Computed values

pristine Ru(0001), N atom (in C5H16NSi2; bonded to H and 2 Si, and to Ru of the surface) of reacted SiMe3(NHSiMe3) (split into C5H16NSi2 (on Ru) and CH3 (on Ru)), θ = 0.99 nm⁻² | r2SCAN+rVV10 (remark: other products may be lower) | N-H bond distance: 1.02 Å | shortest N–Si bond length: 1.78 Å | d_max(N–Si): 1.81 Å | r(N_ads–Ru_surf): 2.24 Å | height above the topmost non-hydrogen atom of the adsorbate-free surface: 2.3 Å
OH-terminated amorphous SiO2 (4.1 OH nm⁻²), reaction O-H* + AlMe2(OiPr) → O-AlMe(OiPr)* + CH4 (AlMe2(OiPr) = isopropoxodimethylaluminium), 1.45 nm² slab cell, gas phase at 10 Pa | transition-state theory on ωB97M-V//r2SCAN+rVV10 (remark: r2SCAN+rVV10 missed its lab check on sticking probabilities; one patch of a glass that a learned potential made; the adsorbed and transition states count from slightly different forms of the surface; the slab has a lower form; with estimated vibrations) | log10 of the forward rate constant from the adsorbed state (s⁻¹) at 250 °C: 4.9